| Crystal | Symmetry | Case | Theory | Remark | Equilibrium charge state q at the dislocation core for E_F = E_VBM + E_g/2 [e] | Most stable charge state in the bulk with the Fermi level at mid-gap [e] | ε(+1/0) − E_VBM,bulk at the core [eV] | ε(0/-1) − E_VBM,bulk at the core [eV] | ε(+1/0) − E_VBM in the bulk [eV] | ε(0/-1) − E_VBM in the bulk [eV] |
|---|---|---|---|---|---|---|---|---|---|---|
| hexagonal silicon carbide | P6_3mc | nitrogen replacing silicon at the carbon-core 90° Shockley partial basal dislocation, 4H polytype, Burgers vector 1/3⟨1-100⟩, line along ⟨11-20⟩, glide plane (0001), core structure: glide set, with the double-period reconstruction, one defect per 12.3 Å of line | HSE06 on r2SCAN geometries | not checked against measurements | 0.00 | 1 | 1.45 | 2.15 | 1.83 | 2.13 |